Simulation summary

With WC, we obtain for TiWRh2 (P4/mmm) a cell volume per atom of 14.6 A^3/atom. Calculations on Mo2RuCo (P4/mmm) with r²SCAN (remark: without LO-TO splitting) yield an ω_max(Γ) of 253 1/cm. Calculations on KAs4O6I (P6/mmm, hexagonal) (+1.5% biaxial strain in the (0001) plane) with HSE06@PBE yield a calculated Eg^dir of 3.561 eV. Calculations on Ga2S2Se (Imm2) (+1.2% biaxial strain in the (100) plane) with PBE yield a cell volume per atom of 24.5 A^3/atom. With PBE, we obtain for C15 Ni2La (+0.5% biaxial strain in the (110) plane) a DOS within ~0.2 eV of EF of 0.601 states/eV per atom, an elastic strain energy of 0.300 meV per atom and an average in-plane stress (σxx + σyy)/2 (tensile > 0) of 0.662 GPa. With r²SCAN, we obtain for ordered Hf0.5Ti0.5O2 (P-4m2, tetragonal) (at 9 GPa) a calculated Eg^dir of 2.905 eV. With optB86b-vdW, we obtain for barium indium phosphide (BaInP) (I4_1md, tetragonal) a cell volume per atom of 29.9 A^3/atom. Calculations on ordered Ge0.9375Si0.0625 (P3m1, trigonal) (+2.4% biaxial strain in the (0001) plane, other dimensions held) with PBE yield a mean NN distance of 2.514 Å, a shortest Si–X distance (X in the first shell) of 2.473 Å and a distance from silicon to the furthest atom in its first coordination sphere of 2.517 Å. Calculations on hafnium zirconium vanadium nitride (HfZrVN3) (P3m1, trigonal) (on the lattice of HfZrNbN3) with PBE yield a DOS within ~0.4 eV of EF of 0.527 states/eV per atom. Calculations on Ga2In2PSbAs2 (C2, monoclinic) (at 4 GPa) with PBE yield a distance from antimony to the furthest atom in its first coordination sphere of 2.767 Å and a (V − V0)/V0 of -6.388 %. With PBEsol, we obtain for spinel magnesium orthosilicate (-3% biaxial strain in the (001) plane) a volumetric mass density of 3.661 g/cm3, a mean NN distance of 1.764 Å, a shortest Mg–X distance (X in the first shell) of 2.009 Å, a distance from magnesium to the furthest atom in its first coordination sphere of 2.095 Å and an out-of-plane strain ε⊥ for the (001) orientation of 2.152 %. In the lab, unstrained Mg2SiO4 (spinel, Fd-3m) shows a density of 3.56 g/cm³ (298 K). Calculations on Zn4GeSiO8 (I-4, tetragonal) (+3% uniaxial strain along [100]) with PBEsol yield a calculated Eg^dir of 2.369 eV.